{"compound": "a-SiO2 (4.1 OH/nm²)", "system": "C atom (in a molecule with no bond to the surface; bonded to 2 H and 2 C; one of 2 alike) of intact adsorbed tricarbonyl(1,3-cyclohexadiene)ruthenium, coverage 0.69 per nm²", "method": "r2SCAN ΔSCF on r2SCAN+rVV10 geometries", "remark": "not checked against measurements; one small patch, and a learned potential made the glass; the surface is metastable, as it has a lower form", "core-level C 1s binding-energy shift (relative to C bonded to 2 H and 2 C in gaseous Ru(chd)(CO)3) [eV]": -0.47, "initial-state part of the C 1s shift (relative to C bonded to 2 H and 2 C in gaseous Ru(chd)(CO)3) [eV]": 0.19, "final-state (screening) part of the C 1s shift (relative to C bonded to 2 H and 2 C in gaseous Ru(chd)(CO)3) [eV]": -0.66}